Simulation summary

erbium copper germanide (Er<sub>3</sub>Cu<sub>4</sub>Ge<sub>4</sub>) in Immm, No. 71, (011) surface by DFT (r2SCAN) => r2SCAN E<sub>ads</sub>(H<sub>2</sub>, molecular) -0.25 eV